First-principles data

* La(SH)S (P2_1/m, #11): DFT (r2SCAN) electron DOS effective mass 2.8 m_0, effective density of states at the conduction band edge at 300 K 1.2e+20 per cm³, energy separation to the next conduction band 0.49 eV, effective mass of a hole (m*h) 0.85 m_0, valence band DOS mass 1.8 m_0, effective density of states in the valence band at 300 K 6e+19 per cm³
* La2Ir4Ga3Ge (P-4m2): DFT (r2SCAN) formation enthalpy -0.82 eV per atom